r²SCAN gives La5In3(101) surface [I4/mcm] (11.0 Å film) a work function of 3.1 eV. r²SCAN gives the (10-10) surface of BaLa2Se3 [P-3m1] (7.5 Å film) a work function of 3.3 eV. TASK gives SrSn5(010) surface [Immm] (13.9 Å film) (remark: doubtful: the k-mesh, or the interpolation on it, may be too coarse) a work function of 3.6 eV. optB88-vdW predicts that a (110)-cut slab of HfPtNiIn (about 9 Å thick, with Sn for the outermost In) has a work function of 4.5 eV. HISS predicts that a (010)-cut slab of MoRuNi (about 8 Å thick (on the ordered crystal's own axes), with Cu for the outermost Ni) has a work function of 4.7 eV. SG4 gives a (11-20)-cut slab of Y3C (about 7 Å thick, with Lu for the outermost Y) a work function of 2.9 eV. r²SCAN predicts that the (10-10) surface of Ti3Co2Cu3 [P-62m] (11.2 Å film) has a work function of 3.9 eV. r2SCAN+SOC predicts that the (100) surface of RhPt8Al2 [C2/m] (13.3 Å film) has a work function of 4.9 eV.